At the hybrid DFT (HSE06) level, SrInFeF6 (strontium indium iron fluoride) in P3m1, #156 (with the lattice vectors of BaInFeF6) shows a net magnetic moment μ of 0.56 μ_B/atom.
According to LDA+SOC, AgSeF6 in Fm-3m, #225 has a mean density of states in a window of roughly ±0.2 eV centred on E_F of 0.152 states/eV per atom.
At the SevenNet-l3i5 (machine-learned potential) level, MnCoP4 (manganese cobalt phosphide) in P2/m, #10 (with the lattice vectors of MnRuP4) (remark: without LO-TO splitting) shows a highest Γ-point phonon frequency of 372 1/cm.
According to DFT (PBEsol), Sr6SnS8 (strontium tin sulfide) in Fm-3m, #225 has a softest optical mode frequency at q = 0 (negative if unstable) of 70.36 1/cm and an extraordinary minus ordinary refractive index of 0.000.